Within r²SCAN on r²SCAN+rVV10 geometries, an unsupported (100) nanosheet comprising 6 cationic layers of antipolar Pbca-HfO2 (1 adsorbed HCl per face per 26 Å² surface unit cell, indices based on a 10.0 × 5.2 × 5.0 Å unit cell) (remark: not checked against measurements; sensitive to the arrangement of H) is found to have a magnitude of the vacuum-level step across the film of 0.00 eV.

Within r²SCAN+rVV10, a freestanding ZrO2 membrane with (010) faces and 6 cation layers, derived from the polar oIII polymorph (Pca2_1) (polar along c, each face carrying 1 HCl per 27 Å² surface cell) (remark: not checked against measurements; sensitive to the arrangement of H) is found to have a magnitude of the vacuum-level step across the film of 0.00 eV and an IE shift vs. bare film (from bulk E_v, avg. of both faces) of 0.63 eV.

a free-standing (01-12)-cut membrane of corundum-structured Al2O3 (R-3c) comprising 8 cationic layers (2 adsorbed HF per face per 24 Å² surface unit cell, indices based on a 4.8 × 4.8 × 13.0 Å unit cell) was studied in PBEsol on r²SCAN+rVV10 geometries (remark: not checked against measurements; sensitive to the arrangement of H), where its magnitude of the vacuum-level step across the film equals 0.00 eV.

Within LDA on r²SCAN+rVV10 geometries, a freestanding (011)-oriented monoclinic Hf0.5Zr0.5O2 (P21/c) thin film with a thickness of 8 cation layers (3 H2O adsorbed on each side of the slab per 38 Å² cell, alternating Hf and Zr cation planes) (remark: not checked against measurements; sensitive to the arrangement of H) is found to have a magnitude of the vacuum-level step across the film of 0.05 eV.

an unsupported 6-cation-layer slab model of the brookite TiO2 (001) surface (5 adsorbed HF per face per 50 Å² surface unit cell, indices based on a 9.2 × 5.4 × 5.1 Å unit cell) was studied in PBEsol on r²SCAN+rVV10 geometries (remark: not checked against measurements; some molecules are loosely bound and turn easily; sensitive to the arrangement of H), where its magnitude of the vacuum-level step across the film equals 0.00 eV.